{"formula": "Zr3Os5Be", "sg": "P-62m", "xc": "r²SCAN", "density [g/cm³]": 14.19, "energy above competing phases [meV/atom]": 256, "cohesive energy [eV/atom]": 7.06, "states at Fermi level [per eV per atom]": 0.74}
{"formula": "LaNi", "sg": "Cmcm", "xc": "r²SCAN", "magnetic moment [μB per atom]": 0.00}
{"formula": "K2CuAlP2", "sg": "P4_2/m", "case": "temperature: 300, doping: 20", "xc": "a relaxation time of 10 fs in r²SCAN", "peak power factor with electrons at 300 K for 10 fs [μW/(cm K²)]": 9.3, "peak power factor with holes at 300 K for 10 fs [μW/(cm K²)]": 17.8}
{"formula": "CsLaCdTe3", "sg": "Cmcm", "xc": "r²SCAN+rVV10", "magnetic moment [μB per atom]": 0.00}
{"formula": "Cs2CuAgC4", "sg": "I4/mmm", "xc": "HSE06", "calculated band gap [eV]": 3.07}
{"formula": "LaRu3Ge2", "sg": "P6/mmm", "xc": "r²SCAN", "density [g/cm³]": 9.27, "energy above competing phases [meV/atom]": 154, "cohesive energy [eV/atom]": 5.56, "states at Fermi level [per eV per atom]": 0.62}
{"formula": "WIBr2", "sg": "Cc", "xc": "r²SCAN+U", "magnetic moment [μB per atom]": 0.00}
{"formula": "TlRuF6", "sg": "R-3m", "xc": "r²SCAN", "magnetic moment [μB per atom]": 0.00}
{"formula": "Mn2TiMoO6", "sg": "P1", "xc": "r²SCAN+U", "calculated band gap [eV]": 1.55}
{"formula": "LiSrAlP2", "sg": "P2_1/c", "xc": "PBE", "formation energy [eV per atom]": -0.96}
{"formula": "Ag6Mg2Ni3O8", "sg": "P2/m", "xc": "r²SCAN", "remark": "the magnetic order is undecided", "magnetic moment [μB per atom]": 0.00}
{"formula": "Rb3Mn2F7", "sg": "I4/mmm", "xc": "r²SCAN+U", "largest atomic moment [μB]": 4.24, "magnetisation [T]": 0.00, "lead of parallel spins over the best other order [meV per magnetic atom]": -24}